Computed values

formula  symmetry  system  method  remark  result  experiment
ScInGa2N4  P2/m  +3% uniaxial strain along [001]  r²SCAN  -  lattice constant a 5.428 Å; lattice constant b 3.100 Å; cell length c 5.558 Å; crystallographic density D_x 6.761 g/cm3; average nearest-neighbor distance ⟨d_NN⟩ 2.166 Å; shortest bond length from N to its first coordination sphere 2.109 Å  -
monoclinic Sc6Sn2SiTe3  C2/m, no. 12  at a pressure of 2 GPa  PET-OMAD-S (machine-learned potential)  -  volume per atom 23.1 Å³/atom  -
rhombohedral BeHg2ZnTe4  R3m, no. 160  +1.2% biaxial strain parallel to (10-10)  PBEsol  without LO-TO splitting  highest-frequency Γ mode without LO–TO splitting 450 cm⁻¹  -
trigonal Sc5InN6  P-3m1, no. 164  -  PBEsol  without LO-TO splitting  highest-frequency Γ mode without LO–TO splitting 638 cm⁻¹  -
trigonal Ge3S2Se2Te2  P3m1, no. 156  -  r²SCAN  doubtful: it includes the strain energy of another functional's geometry  E_f -0.05 eV atom⁻¹  -
monoclinic CdSnSiO5  C2/c, no. 15  at a pressure of 8 GPa  PBEsol  -  volume per atom 11.4 Å³/atom  -
tetragonal WNi2Ag  P4/mmm, no. 123  -  r²SCAN  -  300 K lattice-scattering resistivity in the basal plane 11.03 micro-ohm cm; phonon contribution to the c-axis resistivity at room temperature 11.78 micro-ohm cm; electron-phonon coupling parameter 0.285; average distance an electron travels between collisions at room temperature 8.943 nm  -
monoclinic Y6Al5InO18  Cm, no. 8  -  DD-r2SCANH  -  calculated electronic band gap 6.30 eV  -
cubic perovskite strontium ferrate(IV)  -  -3% biaxial strain parallel to (110)  r2SCAN+rVV10  -  electronic density of states near the Fermi level (within about 0.2 eV) 0.182 states/eV per atom; spin polarization around the Fermi energy -9.65 %; highest spin magnetic moment among all atomic sites 3.149 Bohr magnetons  unstrained SrFeO3 (cubic perovskite, Pm-3m): ordered moment = 2.7 μB (for Fe, spiral order, near-stoichiometric oxygen)
PdPtSn2S8  P-1  +1.2% biaxial strain in the (100) plane  HSE06+D3(BJ)  -  calculated electronic band gap 0.98 eV  -
orthorhombic ordered Cd0.5Hg0.25Zn0.25S0.25Te0.75  Amm2, no. 38  -  PBEsol  -  transverse elastic wave velocity in the polycrystal 1.571 km/s; Debye temperature derived from elastic moduli 168.8 K  -
orthorhombic Ta3Al  Cmcm, no. 63  -  r²SCAN  -  resistivity ρ at 300 K 43.4 micro-ohm cm  Ta3Al (phase not stated): resistivity = 489 μΩ cm